Computed values

Q: What does DFT-PBEsol give for KMgZn3Bi3 (space group R3m) (remark: doubtful: the cell and its end members may not have kept one structure)?
A: The enthalpy of mixing ΔH_mix from the R-3m end members KMg4Bi3 and KZn4Bi3 is -4.797 meV atom⁻¹.